| Compound | Space group | Functional | Net moment [μB/atom] |
|---|---|---|---|
| Pd2Sb | P63/mmc | DFT (r2SCAN) | 0.0 |